Task: estimate the optB86b-vdW result for the neutral point defect Bi$_\text{Ni}$ (12-fold site) in BiGaNi$_{5}$ [No. 123] (28 atoms per supercell).
Answer: density of states within about 0.4 eV of the Fermi level 0.587 states/eV per atom

Task: estimate the BEEF-vdW result for AlTi$_{7}$ [No. 225].
Answer: density of states within about 0.4 eV of the Fermi level 1.522 states/eV per atom

Task: estimate the HISS result for RhPt5In2 [Pbam].
Answer: density of states within about 0.4 eV of the Fermi level 0.549 states/eV per atom

Q: What does DFT-PBEsol give for the neutral point defect V$_\text{Au}$ in AuLaN [No. 129] (24 atoms per supercell)?
A: The density of states within about 0.4 eV of the Fermi level is 0.263 states/eV per atom.

Task: estimate the DFT-HSE06 result for Sc$_{4}$CN [No. 12].
Answer: density of states within about 0.4 eV of the Fermi level 0.415 states/eV per atom

Q: What does DFT-PBEsol give for the neutral point defect V$_\text{W}$ (site 1 of 7) in W$_{13}$Ta$_{3}$ [No. 38] (32 atoms per supercell)?
A: The density of states within about 0.4 eV of the Fermi level is 0.505 states/eV per atom.

Task: estimate the DFT-PBEsol result for Ti2Au2Al3Ga [Fmmm].
Answer: density of states within about 0.4 eV of the Fermi level 0.483 states/eV per atom and energy of mixing from TiAuAl2 and TiAuGa2 in the P4/mmm structure 0.829 meV/atom

Q: What does DFT-PBEsol give for the point defect As$_\text{Bi}$ in BiInMg$_{2}$ [No. 123] (substituted fraction x = 1/8)?
A: The density of states within about 0.4 eV of the Fermi level is 0.386 states/eV per atom.

Task: estimate the DFT-r2SCAN result for the neutral point defect Ru$_\text{W}$ in IrRu$_{5}$W$_{2}$ [No. 139] (32 atoms per supercell).
Answer: density of states within about 0.4 eV of the Fermi level 0.814 states/eV per atom

Task: estimate the vdW-DF-cx result for Ta4Se7S [Pm] (remark: doubtful: the cells may differ in a second way, such as a distortion that only some of them made, so their differences needn't come from the stated change).
Answer: density of states within about 0.4 eV of the Fermi level 0.543 states/eV per atom

Q: What does DFT-r2SCAN give for the point defect As$_\text{Si}$ in monoclinic Pt$_{3}$Si (substituted fraction x = 1/8)?
A: The density of states within about 0.4 eV of the Fermi level is 0.317 states/eV per atom.

Q: What does optB86b-vdW give for the point defect Ga$_\text{Zn}$ in Al$_{2}$ZnCu$_{2}$ [No. 13] (substituted fraction x = 1/6)?
A: The density of states within about 0.4 eV of the Fermi level is 0.224 states/eV per atom.

Task: estimate the DFT-r2SCAN result for the point defect Zn$_\text{Co}$ in PtCo$_{3}$Sc$_{2}$ [No. 166] (16.7% Zn doping).
Answer: density of states within about 0.4 eV of the Fermi level 0.659 states/eV per atom, spin polarisation near the Fermi level -27.82 %, net spin moment of the cell 5.048 μB and largest spin moment on one atom 1.532 μB

Task: estimate the SOGGA result for the neutral point defect V$_\text{S}$ (next to 1 Ni and 2 Ta) in a sheet of Ta$_{2}$NiS$_{6}$ (27 atoms per supercell).
Answer: density of states within about 0.4 eV of the Fermi level 0.273 states/eV per atom

Q: What does DFT-HSE06 give for the point defect In$_\text{Si}$ (site 1 of 5) in NiCo$_{2}$VSi$_{5}$ [No. 156] (substituted fraction x = 1/20)?
A: The density of states within about 0.4 eV of the Fermi level is 0.202 states/eV per atom.

Q: What does r²SCAN-L give for Au3Ag3Al2 [P-62m]?
A: The density of states within about 0.4 eV of the Fermi level is 0.217 states/eV per atom.

Q: What does DFT-PBEsol give for the point defect Hf$_\text{Zr}$ in Al$_{3}$FeZr$_{3}$Si$_{2}$ [No. 189] (11.1% Hf doping)?
A: The density of states within about 0.4 eV of the Fermi level is 0.647 states/eV per atom.

Task: estimate the r²SCAN+SOC result for the neutral point defect Mg$_\text{La}$ in Al$_{4}$Zn$_{3}$La$_{2}$Mg [No. 115] (30 atoms per supercell).
Answer: density of states within about 0.4 eV of the Fermi level 0.334 states/eV per atom

Task: estimate the DFT-r2SCAN result for a neutral Rh-on-Ga antisite in Mg3RhPd2Ga3 [P-62m] (27-atom cell).
Answer: density of states within about 0.4 eV of the Fermi level 0.409 states/eV per atom

Task: estimate the r²SCAN+SOC result for Mo substituting for Nb in NbCuIn2 [P4/mmm] (1 in 8).
Answer: density of states within about 0.4 eV of the Fermi level 0.327 states/eV per atom

Q: What does DFT-r2SCAN give for the point defect Ni$_\text{Al}$ (14-fold site) in Al$_{3}$PtRu$_{2}$ [No. 65] (substituted fraction x = 1/12)?
A: The density of states within about 0.4 eV of the Fermi level is 0.383 states/eV per atom.

Q: What does DFT-r2SCAN give for L21 GaIr$_{2}$Mn?
A: The density of states within about 0.4 eV of the Fermi level is 0.508 states/eV per atom, the spin polarisation near the Fermi level is 83.31 % and the largest spin moment on one atom is 3.722 μB.

Q: What does DFT (LDA) give for the point defect B$_\text{C}$ in Si$_{11}$C [No. 156] (substituted fraction x = 1/4)?
A: The density of states within about 0.4 eV of the Fermi level is 0.086 states/eV per atom.

Task: estimate the DFT-r2SCAN result for Zn$_{7}$V [No. 225] (remark: doubtful: a missing or small moment may come from starting with too little spin, or none).
Answer: density of states within about 0.4 eV of the Fermi level 0.363 states/eV per atom

Task: estimate the HISS result for the point defect La$_\text{U}$ in AlAu$_{2}$U [No. 62] (substituted fraction x = 1/8) (remark: not the ground state).
Answer: density of states within about 0.4 eV of the Fermi level 0.319 states/eV per atom, spin polarisation near the Fermi level 10.07 %, net spin moment of the cell 15.83 μB and largest spin moment on one atom 2.652 μB

Q: What does WC give for the neutral point defect V$_\text{Ca}$ in Bi$_{4}$ZnMgCa$_{2}$ [No. 119] (32 atoms per supercell) (remark: doubtful)?
A: The density of states within about 0.4 eV of the Fermi level is 0.277 states/eV per atom.

Q: What does vdW-DF2 give for the neutral point defect V$_\text{Ti}$ (site 6 of 6) in Cu$_{5}$RuTi$_{6}$ [No. 99] (48 atoms per supercell)?
A: The density of states within about 0.4 eV of the Fermi level is 0.736 states/eV per atom.

Q: What does HSE12s give for Al$_{3}$CoRu$_{2}$ [No. 139]?
A: The density of states within about 0.4 eV of the Fermi level is 0.346 states/eV per atom.

Q: What does DFT-HSE06 give for a neutral Y vacancy (4-fold site) in Y3Al2 [P4/mbm] (30-atom cell)?
A: The density of states within about 0.4 eV of the Fermi level is 0.800 states/eV per atom.

Q: What does DFT-r2SCAN give for Hg substituting for Zn in Pt5PdZn2 [Pbam] (1 in 8)?
A: The density of states within about 0.4 eV of the Fermi level is 0.777 states/eV per atom.

Task: estimate the DFT-PBEsol result for Ta$_{2}$BaKO$_{6}$ [No. 139].
Answer: density of states within about 0.4 eV of the Fermi level 0.168 states/eV per atom

Task: estimate the r²SCAN+SOC result for NbSeI [No. 216].
Answer: density of states within about 0.4 eV of the Fermi level 0.663 states/eV per atom